Calculated properties

* monoclinic AlNbO4 in C2/m: r²SCAN quadrupole coupling size (Nb) 14.6 MHz, highest NQR line (Nb) 2.32 MHz
* Ta2Ru3Ga in P4/mmm: r²SCAN theoretical band gap 0.0 eV
* Cd2 Na1 O4 Tl1 in I4/mmm: r²SCAN volume 13 Å³ per atom
* Ag1 F8 K4 Rb3 in C2/m: r²SCAN electron density of states mass 0.71 m_e, effective density of conduction states at 300 K 1.5e+19 per cm³, distance to the next conduction band 2.49 eV, hole mass 37 m_e, hole density of states mass 22 m_e, effective density of valence states at 300 K 2.7e+21 per cm³
* NaLiIrF6 in P-31c: r²SCAN shifted to the HSE06 gap theoretical onset above band gap 0.08 eV, onset of direct absorption at 10 per μm 5.43 eV, direct absorption at 589 nm 0.00 per μm, efficiency of an ideal solar cell 0.5 μm thick by direct absorption 5.9 %
* BaHf2CuAs4 in Cmcm: r²SCAN quadrupole coupling size (Hf) 196 MHz, highest NQR line (Hf) 40.0 MHz, field gradient Vzz (Cu) -2.40 ×10²¹ V/m², field gradient's asymmetry (Cu) 0.77, quadrupole coupling size (Cu) 12.8 MHz, highest NQR line (Cu) 6.98 MHz
* AgIr2S4 in Fd-3m: HSE06 theoretical band gap 0.0 eV
* Ir1 Ni1 Sn2 in P-3m1: r²SCAN unscreened plasma energy of free electrons 6.66 eV, least unscreened plasma energy over polarisations 5.14 eV, lowest plasmon 16.26 eV, plasmonic quality −ε1/ε2 at 633 nm 0.57, sunlight absorbed by an opaque piece 38 %, daylight through a 10 nm film 35 %
* Ge1 Sb1 Sc4 Te2 in P2/m: r²SCAN width of hyperbolic range 0.00 eV, mean interband ε2 from 800 to 2500 nm 6.5
* MgPd14Pt in P4/mmm: r²SCAN volume 15 Å³ per atom
* Ag1 Cs1 Sc1 Te3 in P21/m: r²SCAN+rVV10 mean Bader basin volume (Cs) 38.7 Å³, mean Bader basin volume (Ag) 21.4 Å³, mean Bader basin volume (Sc) 11.7 Å³, mean Bader basin volume (Te) 43.1 Å³
* Sc5 Te1 Zn2 in I4/mcm: r²SCAN states at the Fermi level 0.59 per eV per atom